crystal; symmetry; system; theory; remark; result
a free-standing (100) film of 8 cation layers cut from anatase (I41/amd) TiO2; -; 2×1 cell, with 7 H2O taken up on each face per 72 Å² cell; r2SCAN+rVV10; "not checked against measurements; some molecules are loosely bound and turn easily; sensitive to the arrangement of H; the k-mesh can miss a band edge"; "ionization energy averaged over both surfaces 6.63 eV; electron affinity averaged over both surfaces 3.88 eV; calculated Eg (counting any surface states) 2.7 eV"
interstitial H in amorphous In-Ga-Zn oxide (In:Ga:Zn = 1:2:1); -; -; DD-PBE0; "a learned potential made the glass; the activation energy is too high, to judge by measurements"; σ(Em) for long-range migration from the deepest site, over samples, q = +1 0.17 eV
scandium trialuminide; Pm-3m; self-supporting film (orientation (100), thickness 0.61 nm), 3 atomic layers, both faces Al-terminated, with 6 O atoms/nm² adsorbed in an ordered layer on the top face, 300 K, current along [010]; PBEsol on rescaled r2SCAN geometries; not checked against measurements; "ballistic conductance per unit width for a Fermi level shift of -0.2 eV 5.28 G₀/nm; ballistic conductance per unit width for a Fermi level shift of -0.1 eV 5.52 G₀/nm; ballistic conductance per unit width for a Fermi level shift of +0.1 eV 3.74 G₀/nm; ballistic conductance per unit width for a Fermi level shift of +0.2 eV 3.72 G₀/nm"
amorphous InGaZnO4 (cooled at 3 K/ps); -; "In atom (bonded to 5 O; to 4 O without the defect; 3.44 Å from the defect) at an O vacancy (charge +2; the missing O was bonded to 2 Ga and 2 Zn; nearest metals Ga at 2.1 Å, Zn at 2.2 Å, Zn at 2.3 Å, Ga at 2.3 Å and In at 3.4 Å)"; LAK on r2SCAN geometries; "such values missed their lab check, which had only other elements; a learned potential made the glass"; ¹¹⁵In nuclear quadrupole coupling constant (C_Q) -263 MHz